a-Si<sub>3</sub>N<sub>4</sub> with 4.3 NH<sub>2</sub>/nm² and 4.3 NH/nm², reaction C2H3O2* + H* → AcOH at a full inhibitor layer of acetic acid (bound by AcOH + NH2* → C2H3O2* + NH3; 4.3 per nm²), in-plane cell area 1.16 nm² / r2SCAN+rVV10 (remark: one patch of a glass that a learned potential made; the saddle may be that of another motion; the slab has a lower form) / Bader atomic charge of the Si atom taking part in the reaction, at the transition state: 3.22 e / Bader atomic charge of the N atom taking part in the reaction, at the transition state: -2.32 e / Bader atomic charge of the H atom taking part in the reaction, at the transition state: 0.67 e / Bader atomic charge of the O atom taking part in the reaction, at the transition state: -1.19 e
OH-terminated α-cristobalite SiO<sub>2</sub>(101), 4.9 single SiOH/nm², reaction O-Si(nPr)Cl2* + H2O → O-SiCl2(OH)* + C3H8 (co-reactant's ligand exchange; following O-H* + Si(nPr)Cl3 → O-Si(nPr)Cl2* + HCl; the grafted Si is bonded to one O of the surface), in-plane supercell area 1.63 nm² / r2SCAN+rVV10 / Bader atomic charge Q(Si) of the reacting atom in the transition-state structure: 3.14 e / Bader atomic charge Q(C) of the reacting atom in the transition-state structure: -0.65 e / Bader atomic charge Q(O) of the reacting atom in the transition-state structure: -1.40 e / Bader atomic charge Q(H) of the reacting atom in the transition-state structure: 0.50 e